Simulation summary

With r2SCAN + SOC, we obtain for CsAc(HF2)2F2 in C2/c, #15 an energy separation of the spin-split valence bands of 0.00 meV, a valence-band linear Rashba/Dresselhaus spin-splitting coefficient of 0.00 eV Å, a conduction-band spin splitting Δc of 0.00 meV and a spin-splitting coefficient αCB of 0.00 eV Å.

Calculations on ZrRu2IrB in P4/mmm, #123 with r2SCAN yield a shortest Ir–B bond length of 2.04 Å, a shortest Ru–B bond length of 2.06 Å and a shortest Zr–Ru bond length of 2.90 Å.

With r2SCAN+rVV10, we obtain for Bi2GaSe4Cl in C2/m, #12 a Se 4p orbital occupancy per atom of 4.4, a mean energy of the filled selenium 4p states measured from the valence band edge of -2.14 eV, a Cl 3p orbital occupancy per atom of 5.6 and a mean energy of the filled chlorine 3p states measured from the valence band edge of -2.30 eV.

With r2SCAN, we obtain for Sc2Fe5SnB2 in P4/mbm a calculated energy gap of 0.00 eV.

Calculations on TiTaV2O6 in P1, #1 with r2SCAN+U yield a shortest Ti–O bond length of 1.94 Å, a shortest Ta–O bond length of 1.95 Å and a shortest V–O bond length of 2.09 Å.

Calculations on Li2NbVOs2Ge2 in P-4m2, #115 with r2SCAN yield a shortest Li–Ge bond length of 2.56 Å, a shortest Li–V bond length of 2.56 Å, a shortest Os–Ge bond length of 2.59 Å, a shortest V–Os bond length of 2.59 Å and a shortest Nb–Os bond length of 2.64 Å.

Calculations on Nd2AuP3 in Pnma, #62 with r2SCAN yield an imaginary part of the interband dielectric function at 3 eV of 15 and an imaginary part of the interband dielectric function at 5 eV of 9.4.

Calculations on Ba2Ag4Ga3Sn in P-4m2 with r2SCAN yield an optical reflectivity R at 450 nm of 56 %, an optical reflectivity R at 550 nm of 66 %, an optical reflectivity R at 633 nm of 66 % and an optical reflectivity R at 650 nm of 66 %.

Calculations on Ba3Sr2Mg3 in Immm with r2SCAN yield a G-modulus of 10.0 GPa, an E-modulus of 24.4 GPa, a Poisson's ratio of 0.22, a volumetric mass density of 2.98 g cm⁻³, a bulk modulus of elasticity of 14.6 GPa and an elastic anisotropy index Aᵁ of 0.79.

Calculations on pyrochlore calcium pyroniobate with HSE06 yield a calculated smallest direct gap of 2.93 eV and a calculated fundamental gap including spin–orbit effects of 2.92 eV. When Ca2Nb2O7 (phase not stated) is measured, the band gap is 4.3 eV (powder).

With r2SCAN, we obtain for Ca3Pd9B2Bi in P-3m1, #164 a CIE 1976 lightness of 79, an a* value of -2, a CIELAB yellow-blue coordinate b* of 9 and a C* (CIELAB color) of 9.

With r2SCAN, we obtain for Ti2TaZn in P4/mmm a shortest Ta–Ta distance of 2.79 Å, a shortest Ti–Ti distance of 2.79 Å and a shortest Zn–Zn distance of 2.79 Å.